{"compound": "(011̄2) GaF₃ at the fivefold site", "system": "ligand transfer F* + Zn(CH3)2 → CH3* + ZnF(CH3), which hands CH3 to a top Ga atom (originally bonded to 5 F), 2.01 nm² supercell", "method": "r2SCAN+rVV10", "q_Bader(Ga, reacting atom) at the TS [e]": 2.18, "q_Bader(F, reacting atom) at the TS [e]": -0.74, "q_Bader(Zn, reacting atom) at the TS [e]": 0.97, "q_Bader(C, reacting atom) at the TS [e]": -0.40}
{"compound": "GaN(0001) with 75 % F coverage relative to top-layer Ga", "system": "ligand transfer F* + SiCl2(CH3)2 → Cl* + SiFCl(CH3)2, which hands Cl to a top Ga atom (originally bonded to 3 N and 3 F), 1.40 nm² supercell", "method": "r2SCAN+rVV10", "remark": "other bonds change too; the polar slab has an unscreened field", "q_Bader(Ga, reacting atom) at the TS [e]": 1.67, "q_Bader(F, reacting atom) at the TS [e]": -0.82, "q_Bader(Si, reacting atom) at the TS [e]": 2.89, "q_Bader(Cl, reacting atom) at the TS [e]": -0.61}
{"compound": "adsorbate-free GaAs(111)A in its (2×2) phase", "system": "reaction H2O(g) → OH* + H* (dissociative adsorption; OH goes to the Ga atom and H to the As atom) at two bonded surface atoms (bare Ga and bare As), 1.66 nm² supercell", "method": "r2SCAN+rVV10", "Bader charge of reacting Ga (TS) [e]": 0.97, "Bader charge of reacting As (TS) [e]": -0.57, "Bader charge of reacting O (TS) [e]": -1.18, "Bader charge of reacting H (TS) [e]": 0.16}